Computed values

Zr2Pt9In (P4/mmm)
functional: r2SCAN meta-GGA
states at the Fermi level per eV per atom of its element (Zr 4d): 0.082
states at the Fermi level per eV per atom of its element (Pt 5d): 0.40
states at the Fermi level per eV per atom of its element (In 5s): 0.015
states at the Fermi level per eV per atom of its element (In 5p): 0.063